{"compound": "tetragonal Ag₂InBS₄", "space_group": "I4̄, tetragonal", "method": "the study of doping limits (r2SCAN, against HSE06's band edges)", "E_C − E_F at the n-type doping limit [eV]": 0.85, "p-type pinning energy relative to the VBM [eV]": 0.08, "larger of the doping-limit offsets E_C − E_lim(n) and E_lim(p) − E_V [eV]": 0.85}
{"compound": "CaO", "method": "the study of doping limits (r2SCAN, against HSE06's band edges)", "E_C − E_F at the n-type doping limit [eV]": -0.31, "p-type pinning energy relative to the VBM [eV]": -0.06}
{"compound": "hexagonal AgCuGa₂O₄", "space_group": "P6̄m2, hexagonal", "method": "the study of doping limits (r2SCAN, against HSE06's band edges)", "E_C − E_F at the n-type doping limit [eV]": 0.219, "p-type pinning energy relative to the VBM [eV]": -0.79}
{"compound": "orthorhombic CuSbS", "space_group": "Pnma, orthorhombic", "method": "the study of doping limits (r2SCAN+rVV10, against HSE06's band edges)", "E_C − E_F at the n-type doping limit [eV]": -0.07, "p-type pinning energy relative to the VBM [eV]": -0.88}
{"compound": "chalcopyrite CuAlTe₂", "method": "the study of doping limits (r2SCAN, against HSE06's band edges)", "E_C − E_F at the n-type doping limit [eV]": 1.30, "p-type pinning energy relative to the VBM [eV]": -0.31, "larger of the doping-limit offsets E_C − E_lim(n) and E_lim(p) − E_V [eV]": 1.30}
{"compound": "SrCu2O2", "space_group": "I41/amd", "method": "the study of doping limits (r2SCAN, against HSE06's band edges)", "E_C − E_F at the n-type doping limit [eV]": 1.65}
{"compound": "orthorhombic CuHg₂GaTe₄", "space_group": "Pmn2₁, orthorhombic", "method": "the study of doping limits (r2SCAN, against HSE06's band edges)", "E_C − E_F at the n-type doping limit [eV]": 0.01, "p-type pinning energy relative to the VBM [eV]": -0.02, "doping limit (lesser of n-type and p-type) [eV]": -0.02}
{"compound": "chalcopyrite LiInTe2", "space_group": "I-42d", "method": "the study of doping limits (r2SCAN, against HSE06's band edges)", "E_C − E_F at the n-type doping limit [eV]": 0.32, "p-type pinning energy relative to the VBM [eV]": 0.39}
{"compound": "Ruddlesden–Popper Sr₃Zr₂O₇", "space_group": "Cmc2₁, orthorhombic", "method": "the study of doping limits (r2SCAN, against HSE06's band edges)", "E_C − E_F at the n-type doping limit [eV]": -0.15, "p-type pinning energy relative to the VBM [eV]": 1.15}
{"compound": "orthorhombic perovskite SrZrO₃", "space_group": "Pnma, orthorhombic", "method": "the study of doping limits (r2SCAN, against HSE06's band edges)", "E_C − E_F at the n-type doping limit [eV]": -0.37, "p-type pinning energy relative to the VBM [eV]": 1.06}
{"compound": "Sc2TiO5", "space_group": "Pnma", "method": "the study of doping limits (r2SCAN, against HSE06's band edges)", "E_C − E_F at the n-type doping limit [eV]": 0.78, "p-type pinning energy relative to the VBM [eV]": 1.71}
{"compound": "Ga2GeS", "space_group": "I-42d", "method": "the study of doping limits (r2SCAN+rVV10, against HSE06's band edges)", "E_C − E_F at the n-type doping limit [eV]": 0.355, "p-type pinning energy relative to the VBM [eV]": 0.21}
{"compound": "luzonite-type In₀.₇₅Ga₀.₂₅As", "space_group": "P4̄3m, cubic", "method": "the study of doping limits (r2SCAN, against HSE06's band edges)", "E_C − E_F at the n-type doping limit [eV]": -1.06, "p-type pinning energy relative to the VBM [eV]": -0.55}
{"compound": "Tl2SnAs2S6", "space_group": "P-3", "method": "the study of doping limits (r2SCAN+rVV10, against HSE06's band edges)", "E_C − E_F at the n-type doping limit [eV]": -0.27}
{"compound": "hexagonal Ca₃Co(CN)₃", "space_group": "P6₃/m, hexagonal", "method": "the study of doping limits (r2SCAN, against HSE06's band edges)", "E_C − E_F at the n-type doping limit [eV]": 0.204, "p-type pinning energy relative to the VBM [eV]": 0.85}
{"compound": "CaZn2N2", "space_group": "P-3m1", "method": "the study of doping limits (r2SCAN, against HSE06's band edges)", "E_C − E_F at the n-type doping limit [eV]": 0.13, "p-type pinning energy relative to the VBM [eV]": 0.08, "larger of the doping-limit offsets E_C − E_lim(n) and E_lim(p) − E_V [eV]": 0.13}
{"compound": "corundum-type Mg₄Nb₂O₉", "method": "the study of doping limits (r2SCAN, against HSE06's band edges)", "E_C − E_F at the n-type doping limit [eV]": 0.31, "doping limit (lesser of n-type and p-type) [eV]": 0.31}
{"compound": "monoclinic Ag₂ZnSnTe₃S", "space_group": "Cm, monoclinic", "method": "the study of doping limits (r2SCAN+rVV10, against HSE06's band edges)", "E_C − E_F at the n-type doping limit [eV]": 0.052}
{"compound": "AgHg2InSe4", "space_group": "Cm", "method": "the study of doping limits (r2SCAN, against HSE06's band edges)", "E_C − E_F at the n-type doping limit [eV]": -0.56, "p-type pinning energy relative to the VBM [eV]": 0.24, "larger of the doping-limit offsets E_C − E_lim(n) and E_lim(p) − E_V [eV]": 0.24}
{"compound": "rhombohedral NaInS₂", "space_group": "R3̄m, rhombohedral", "method": "the study of doping limits (r2SCAN, against HSE06's band edges)", "E_C − E_F at the n-type doping limit [eV]": 0.18, "p-type pinning energy relative to the VBM [eV]": 0.55}
{"compound": "cubic Ba₄ZrAs₄", "space_group": "P4̄3n, cubic", "method": "the study of doping limits (r2SCAN+rVV10, against HSE06's band edges)", "E_C − E_F at the n-type doping limit [eV]": -0.04, "p-type pinning energy relative to the VBM [eV]": 0.07}
{"compound": "As2O5", "space_group": "P212121", "method": "the study of doping limits (r2SCAN, against HSE06's band edges)", "E_C − E_F at the n-type doping limit [eV]": -1.05, "p-type pinning energy relative to the VBM [eV]": 1.46}
{"compound": "CrVO4-type InPO₄", "method": "the study of doping limits (r2SCAN+rVV10, against HSE06's band edges)", "E_C − E_F at the n-type doping limit [eV]": -0.56, "p-type pinning energy relative to the VBM [eV]": 0.66}
{"compound": "Ag2HgGeSe2S2", "space_group": "C2", "method": "the study of doping limits (r2SCAN+rVV10, against HSE06's band edges)", "E_C − E_F at the n-type doping limit [eV]": 0.12, "p-type pinning energy relative to the VBM [eV]": 0.36, "larger of the doping-limit offsets E_C − E_lim(n) and E_lim(p) − E_V [eV]": 0.36}
{"compound": "rhombohedral CdGa₄P₄S", "space_group": "R3m, rhombohedral", "method": "the study of doping limits (r2SCAN, against HSE06's band edges)", "E_C − E_F at the n-type doping limit [eV]": 0.431, "p-type pinning energy relative to the VBM [eV]": 0.14}
{"compound": "tetragonal AgCuInGaTe₄", "space_group": "I4̄, tetragonal", "method": "the study of doping limits (r2SCAN, against HSE06's band edges)", "E_C − E_F at the n-type doping limit [eV]": 0.30, "p-type pinning energy relative to the VBM [eV]": -0.24, "doping limit (lesser of n-type and p-type) [eV]": -0.24}
{"compound": "Zn2InSbO6", "space_group": "R3", "method": "the study of doping limits (r2SCAN, against HSE06's band edges)", "E_C − E_F at the n-type doping limit [eV]": -0.31, "p-type pinning energy relative to the VBM [eV]": 1.99, "doping limit (lesser of n-type and p-type) [eV]": -0.31}
{"compound": "CuHgInTe3", "space_group": "Cm", "method": "the study of doping limits (r2SCAN+rVV10, against HSE06's band edges)", "E_C − E_F at the n-type doping limit [eV]": 0.13, "p-type pinning energy relative to the VBM [eV]": -0.05, "doping limit (lesser of n-type and p-type) [eV]": -0.05}
{"compound": "rhombohedral B₆P", "space_group": "R3̄m, rhombohedral", "method": "the study of doping limits (r2SCAN, against HSE06's band edges)", "E_C − E_F at the n-type doping limit [eV]": 0.048, "p-type pinning energy relative to the VBM [eV]": -0.86}
{"compound": "monoclinic Cu₂ZnGeSeS₃", "space_group": "Cm, monoclinic", "method": "the study of doping limits (r2SCAN, against HSE06's band edges)", "E_C − E_F at the n-type doping limit [eV]": 0.74, "p-type pinning energy relative to the VBM [eV]": 0.13}
{"compound": "CdIn2SnAs4", "space_group": "I-42m", "method": "the study of doping limits (r2SCAN, against HSE06's band edges)", "E_C − E_F at the n-type doping limit [eV]": -0.682, "p-type pinning energy relative to the VBM [eV]": 0.20}
{"compound": "NaLuTe2", "space_group": "R-3m", "method": "the study of doping limits (r2SCAN+rVV10, against HSE06's band edges)", "E_C − E_F at the n-type doping limit [eV]": -0.517, "p-type pinning energy relative to the VBM [eV]": -0.25}